With LDA, we obtain for In2Bi3Sb (P-6m2) (-4.5% uniaxial strain along [0001]) (remark: doubtful: the k-mesh, or the interpolation on it, may be too coarse) a density of states within about 0.2 eV of the Fermi energy of 0.447 states/eV per atom, a strain energy of 24.69 meV atom⁻¹ and a uniaxial stress σ (positive in tension) of -7.150 GPa.

With PET-MAD-S 1.6 (machine-learned potential), we obtain for MgCd3S2Se2 (R3m) a heat of formation of -0.91 eV/atom.